Simulation summary

amorphous In-Ga-Zn-O (In:Ga:Zn = 1:3:2), Zn atom (with a share of the trapped electrons; neighbours O at 1.99, 2.03 and 2.18 Å; nearest metal In at 2.72 Å; 1.41 Å from the defect) at an O vacancy (charge 0; the missing O was bonded to 2 In and 2 Zn; nearest metals Zn at 1.4 Å, In at 1.8 Å, Zn at 2.3 Å, In at 3.1 Å and Zn at 3.2 Å) / DFT-r2SCAN (remark: such values missed their lab check; a learned potential made the glass; the sign means little, as η is near 1) / quadrupole coupling C_Q of ⁶⁷Zn: -14.7 MHz / field-gradient asymmetry η: 0.99
non-crystalline Ga-Zn oxide of metal composition Ga:Zn = 1:1, Zn atom (bonded to 4 O; 3.26 Å from the defect) at an O vacancy holding one H (charge -1; as H on metal; the missing O was bonded to 2 Ga and 1 Zn; nearest metals Zn at 1.7 Å, Ga at 1.7 Å, Ga at 2.1 Å, Zn at 3.4 Å and Ga at 3.5 Å) / DFT-r2SCAN (remark: such values missed their lab check; a learned potential made the glass; metals trap two of the electrons) / quadrupole coupling C_Q of ⁶⁷Zn: 13.2 MHz / field-gradient asymmetry η: 0.35
amorphous In-Ga-Zn-O (In:Ga:Zn = 2:1:3), Zn atom (bonded to 4 O; 3.93 Å from the defect) at an O vacancy holding one H (charge +1; as H on metal; the missing O was bonded to 2 In, 1 Ga and 1 Zn; nearest metals Ga at 1.7 Å, In at 2.2 Å, In at 2.5 Å, Zn at 2.5 Å and Ga at 3.2 Å) / DFT-r2SCAN (remark: such values missed their lab check; a learned potential made the glass) / quadrupole coupling C_Q of ⁶⁷Zn: -20.2 MHz / field-gradient asymmetry η: 0.33
non-crystalline In-Zn oxide of metal composition In:Zn = 1:5, Zn atom (bonded to 4 O; 2.88 Å from the defect) at an O vacancy (charge +2; the missing O was bonded to 4 Zn; nearest metals Zn at 1.9 Å, Zn at 2.0 Å, Zn at 2.1 Å, Zn at 2.9 Å and Zn at 3.3 Å) / DFT-r2SCAN (remark: such values missed their lab check; a learned potential made the glass) / quadrupole coupling C_Q of ⁶⁷Zn: 16.7 MHz / field-gradient asymmetry η: 0.12